First-principles data

With HSE06 hybrid DFT, we obtain for cubic perovskite rubidium magnesium fluoride (space group Pm-3m) a calculated minimum direct band gap of 9.60 eV, a ρ of 4.07 g/cm3 and a formation energy ΔE_cp relative to the most competing phases of -10 meV per atom.
Calculations on orthorhombic F5HfK (space group Cmce) with HSE06 hybrid DFT yield a calculated minimum direct band gap of 9.13 eV.
Experimentally, BaNa2S4Sn (tetragonal, I-42d) has a band gap of 3.27 eV (single crystal). Calculations on tetragonal BaNa2S4Sn (space group I-42m) with HSE06 hybrid DFT yield a calculated minimum direct band gap of 3.64 eV.
With HSE06 hybrid DFT, we obtain for tetragonal AuF6GaRb2 (space group I4/mmm) a calculated minimum direct band gap of 3.93 eV, a ρ of 5.09 g/cm3 and a formation energy ΔE_cp relative to the most competing phases of 113 meV per atom.
In the lab, WTe2 (Pmn21) shows a density of 9.4 g/cm³. With HSE06+D3, we obtain for WTe2 (space group R3m) a calculated minimum direct band gap of 1.76 eV, a ρ of 10.46 g/cm3 and a formation energy ΔE_cp relative to the most competing phases of 15 meV per atom.
With HSE06 hybrid DFT, we obtain for Bi2SnS4 (space group R-3m) a calculated minimum direct band gap of 1.12 eV.
Calculations on GeBr2 (space group P-3) with r2SCAN+rVV10 yield a calculated minimum direct band gap of 2.61 eV.
With r2SCAN meta-GGA, we obtain for orthorhombic MgS4Ta2 (space group Imm2) a calculated minimum direct band gap of 0.67 eV.
Calculations on AcHO (space group R-3m) with HSE06 hybrid DFT yield a calculated minimum direct band gap of 4.85 eV.
With HSE06 hybrid DFT, we obtain for trigonal BaCd2Sb2 (space group P-3m1) a calculated minimum direct band gap of 0.49 eV.
Calculations on cubic Cs3O4Sb (space group I-43m) with HSE06 hybrid DFT yield a calculated minimum direct band gap of 4.61 eV.
Calculations on cubic rubidium tetrafluoroborate (space group F-43m) with HSE06 hybrid DFT yield a calculated minimum direct band gap of 9.50 eV.
In the lab, Sc2Se3 (Fddd) shows a band gap of 2.13 eV. Calculations on rhombohedral scandium(III) selenide (space group R-3m) with HSE06 hybrid DFT yield a calculated minimum direct band gap of 2.80 eV.
With HSE06 hybrid DFT, we obtain for K2YInCl6 (space group Fm-3m) a calculated minimum direct band gap of 3.69 eV.
Calculations on rhombohedral ClNbSe (space group R3m) with HSE06 hybrid DFT yield a calculated minimum direct band gap of 1.17 eV.
Calculations on Pr3Sc2Ga3O12 (space group Ia-3d) with HSE06 hybrid DFT (remark: 4f levels left out) yield a calculated minimum direct band gap of 4.94 eV.
Calculations on monoclinic Li2Se3Ti (space group C2/m) with HSE06 hybrid DFT yield a calculated minimum direct band gap of 1.28 eV.
With HSE06 hybrid DFT, we obtain for monoclinic FO2RbSe (space group Cm) a calculated minimum direct band gap of 3.92 eV.
With HSE06 hybrid DFT, we obtain for orthorhombic CClNPbS (space group Pnma) a calculated minimum direct band gap of 4.02 eV.
With HSE06 hybrid DFT, we obtain for orthorhombic Cs2PdSe2 (space group Immm) a calculated minimum direct band gap of 2.39 eV.
With HSE06 hybrid DFT, we obtain for tetragonal Cl4MgRb2 (space group I4/mmm) a calculated minimum direct band gap of 6.59 eV.
With r2SCAN meta-GGA, we obtain for orthorhombic KNaS (space group Pnma) a calculated minimum direct band gap of 3.22 eV.
Calculations on monoclinic O6TeW (space group P2_1/c) with HSE06 hybrid DFT yield a calculated minimum direct band gap of 3.44 eV, a ρ of 6.77 g/cm3 and a formation energy ΔE_cp relative to the most competing phases of 29 meV per atom.
As measured, CsErZnTe3 (Cmcm) has a band gap of 2.12 eV (orthorhombic, approximate). With HSE06 hybrid DFT, we obtain for CsErZnTe3 (space group Cmcm) (remark: 4f levels left out) a calculated minimum direct band gap of 2.11 eV.
Calculations on orthorhombic Li2PdS2 (space group Immm) with HSE06 hybrid DFT yield a calculated minimum direct band gap of 2.53 eV.
With HSE06 hybrid DFT, we obtain for tetragonal BiLiSe2 (space group I4_1/amd) a calculated minimum direct band gap of 0.99 eV.
With HSE06 hybrid DFT, we obtain for hexagonal cesium auride oxide (space group P6_3/mmc) a calculated minimum direct band gap of 2.46 eV and a calculated energy gap including spin-orbit interaction of 2.39 eV.
With HSE06 hybrid DFT, we obtain for trigonal GeHKSn (space group P3m1) a calculated minimum direct band gap of 0.98 eV, a ρ of 3.75 g/cm3 and a formation energy ΔE_cp relative to the most competing phases of 3 meV per atom.
Calculations on tetragonal BaLa2N4Si (space group I-42d) with HSE06 hybrid DFT yield a calculated minimum direct band gap of 2.29 eV.
Calculations on cubic BiCs2K (space group F-43m) with HSE06 hybrid DFT yield a calculated minimum direct band gap of 1.03 eV.
With HSE06 hybrid DFT, we obtain for monoclinic Cs3F7Pb2 (space group Pc) a calculated minimum direct band gap of 4.97 eV.
Calculations on hexagonal BeLiSb (space group P6_3mc) with HSE06 hybrid DFT yield a calculated minimum direct band gap of 1.75 eV.